When MgTlP (space group P4/nmm, No. 129) is calculated with r2SCAN (remark: doubtful), the mean distance to the nearest neighbour is 2.818 Å, the lattice constant a is 4.453 Å and the lattice constant c is 7.265 Å.
When K<sub>2</sub>Cd<sub>2</sub>OSe<sub>2</sub> (space group C2/m, No. 12) ((010) biaxial strain, ε<sub>∥</sub> = +3%, ε<sub>⊥</sub> = 0) is calculated with HSE06, the mean distance to the nearest neighbour is 2.513 Å, the shortest distance from O to its first shell of neighbours is 2.134 Å and the longest distance from O to its first shell of neighbours is 2.134 Å.
We ran PBEsol on In<sub>2</sub>Te (space group C2/m, No. 12) ((001) biaxial strain, ε<sub>∥</sub> = -4.5%, ε<sub>⊥</sub> = 0) and found that its mean distance to the nearest neighbour is 2.941 Å, its shortest distance from In to its first shell of neighbours is 2.941 Å and its longest distance from In to its first shell of neighbours is 3.451 Å.
We ran HSE06 on InAl<sub>3</sub>As<sub>2</sub>Sb<sub>2</sub> (space group R3m, No. 160) ((0001) biaxial strain, ε<sub>∥</sub> = +3%, ε<sub>⊥</sub> = 0) and found that its mean distance to the nearest neighbour is 2.623 Å, its shortest distance from As to its first shell of neighbours is 2.477 Å and its longest distance from As to its first shell of neighbours is 2.686 Å.
When AuAs (space group P2<sub>1</sub>/m, No. 11) (cell parameters taken from AuSb) is calculated with PBEsol, the mean distance to the nearest neighbour is 2.572 Å and the mean distance from the As site to its 6 nearest neighbours is 2.927 Å.
When MnGaSn (space group I4mm, No. 107) (cell parameters taken from MnAlSn) is calculated with PBEsol, the mean distance to the nearest neighbour is 2.591 Å and the mean distance from the Ga site to its 14 nearest neighbours is 2.880 Å.
We ran r2SCAN on CaLa<sub>2</sub>Ga<sub>3</sub> (space group P4/mmm, No. 123) (ε = +2.4% along [001], all other strain components zero) and found that its mean distance to the nearest neighbour is 3.241 Å, its shortest distance from Ca to its first shell of neighbours is 3.183 Å and its longest distance from Ca to its first shell of neighbours is 3.183 Å.
When Mg<sub>2</sub>AgInSe<sub>4</sub> (space group I-42m, No. 121) ((100) biaxial strain, ε<sub>∥</sub> = +1.5%, ε<sub>⊥</sub> = 0) is calculated with r2SCAN, the mean distance to the nearest neighbour is 2.617 Å, the shortest distance from Ag to its first shell of neighbours is 2.696 Å and the longest distance from Ag to its first shell of neighbours is 2.696 Å.
When Rb<sub>2</sub>NaZnF<sub>6</sub> (space group Fm-3m, No. 225) (cell parameters taken from K<sub>2</sub>NaZnF<sub>6</sub>) is calculated with r2SCAN, the mean distance to the nearest neighbour is 2.154 Å and the mean distance from the Rb site to its 12 nearest neighbours is 2.921 Å.
We ran r2SCAN on TiMoGeC3 (space group P3m1) (+1.6% biaxial strain in the (0001) plane, other dimensions held) and found that its mean distance to the nearest neighbour is 2.028 Å, its shortest distance from Ge to its first shell of neighbours is 2.000 Å and its longest distance from Ge to its first shell of neighbours is 2.114 Å.
When Rb<sub>2</sub>NbF<sub>4</sub> (space group I4/mmm, No. 139) (cell parameters taken from Cs<sub>2</sub>NbF<sub>4</sub>) is calculated with PBEsol, the mean distance to the nearest neighbour is 2.404 Å and the mean distance from the Rb site to its 9 nearest neighbours is 3.033 Å.
We ran r2SCAN on stannite Cu<sub>2</sub>ZnSiTe<sub>4</sub> (space group I-42m, No. 121) ((100) biaxial strain, ε<sub>∥</sub> = +2.4%, ε<sub>⊥</sub> = 0) and found that its mean distance to the nearest neighbour is 2.609 Å, its shortest distance from Te to its first shell of neighbours is 2.592 Å and its longest distance from Te to its first shell of neighbours is 2.718 Å.